When the reaction O-H* + GeCl4 + MeNH2 → O-GeCl3* + MeNH2·HCl (first ligand exchange) on α-cristobalite SiO2(101) with 4.9 single silanols per nm² (1.63 nm² cell) is calculated with r²SCAN+rVV10 (remark: this method missed its lab check on barriers), the activation energy E_a measured from the adsorbed state is 0.32 eV, the saddle-point energy relative to the reactant asymptote is -1.09 eV, the activation barrier for the reverse reaction, starting from the adsorbed products is 0.86 eV and the largest energy rise from any state to any later state along the reaction coordinate, including product desorption is 1.43 eV.